Simulation summary

When ordered TaAs₁.₅P₀.₅ (space group Cm) (-1% uniaxial deformation along [001]) is calculated with PBEsol, the lattice constant a is 9.201 Å, the cell length b is 3.338 Å, the lattice parameter c is 7.620 Å, the ρ_calc is 10.02 g cm⁻³, the average nearest-neighbor distance ⟨dNN⟩ is 2.558 Å and the distance from arsenic to the closest atom in its first coordination shell is 2.407 Å.
We ran r2SCAN on ordered Zn₀.₂₅Cd₀.₇₅O (space group P4̄3m) and found that its lattice constant a is 4.954 Å, its ρ_calc is 6.372 g cm⁻³, its average nearest-neighbor distance ⟨dNN⟩ is 2.067 Å, its distance from cadmium to the closest atom in its first coordination shell is 2.204 Å and its maximum distance from Cd to its first-shell neighbors is 2.204 Å.
We ran r2SCAN on YSc₂AlN₄ (space group Cm) (+0.75% biaxial strain parallel to (100)) and found that its lattice constant a is 10.49 Å, its cell length b is 3.187 Å, its lattice parameter c is 5.693 Å, its ρ_calc is 4.619 g cm⁻³, its average nearest-neighbor distance ⟨dNN⟩ is 2.145 Å and its distance from aluminum to the closest atom in its first coordination shell is 2.018 Å.
When ordered Ge₀.₇₅Si₀.₂₅ (space group R3m) is calculated with PBEsol, the lattice constant a is 3.974 Å, the lattice parameter c is 19.46 Å, the ρ_calc is 4.602 g cm⁻³, the average nearest-neighbor distance ⟨dNN⟩ is 2.419 Å, the distance from silicon to the closest atom in its first coordination shell is 2.405 Å and the maximum distance from Si to its first-shell neighbors is 2.423 Å.